Simulation summary

At the DFT-HSE06 level, BaCoNbO5 (space group C2/c) shows a calculated least direct gap of 2.77 eV.

According to DFT-HSE06, C4H8ClF2NO2 (space group P21/c) has a calculated least direct gap of 6.29 eV and a calculated band gap with spin-orbit coupling of 6.20 eV.